diamond cubic Si, Sn(Si)–N(i) complex, charge 0, spin 1/2, about Cs symmetry, nucleus: Si with 1 N at 1.76 Å, 3 Si at 2.32 to 2.65 Å and 1 Sn at 2.63 Å, 2.65 Å from the atom with the most spin; hybrid DFT (HSE06) (remark: sensitive to the k-mesh; the isotropic part lacks core polarization); eigenvalue of A(²⁹Si) closest to zero -33.3 MHz; ²⁹Si A-tensor principal component of second-largest magnitude -33.9 MHz; ²⁹Si A-tensor eigenvalue of greatest magnitude -42.4 MHz